tetragonal NbPtSi (space group P4/nmm)
functional: PBEsol
bulk elastic modulus: 229 GPa

MnPt2Ni9 (space group P-3m1)
functional: PET-OMat-S (machine-learned potential)
bulk elastic modulus: 195 GPa

MgSr2Zn (space group P4/mmm)
functional: vdW-DF2
bulk elastic modulus: 20 GPa

rhombohedral Na2PtI6 (space group R-3)
functional: HSE06+D3(BJ)
bulk elastic modulus: 19 GPa

tetragonal CaNiPN (space group P4/nmm)
functional: HSE06
bulk elastic modulus: 129 GPa

hexagonal ZrNbAlC (space group P-6m2)
functional: PBEsol
bulk elastic modulus: 160 GPa

orthorhombic CuPSe (space group Pnma)
functional: PBEsol
bulk elastic modulus: 81 GPa

monoclinic MgPbSn4S6 (space group P2/m)
functional: PBEsol
bulk elastic modulus: 60 GPa

tetragonal K2NaNbO4 (space group I-4)
functional: PBEsol
bulk elastic modulus: 32 GPa

orthorhombic BaYAgSTeSe (space group Cmc2_1)
functional: PBEsol
bulk elastic modulus: 50 GPa

Hf3PdAg2 (space group P4/mmm)
functional: PET-OMat-S (machine-learned potential)
remark: doubtful: it relaxed to a cell whose proportions differ from the given one's by over 8%
bulk elastic modulus: 124 GPa

W3NbC4 (space group Amm2)
functional: PET-MAD-S 1.6 (machine-learned potential)
bulk elastic modulus: 300 GPa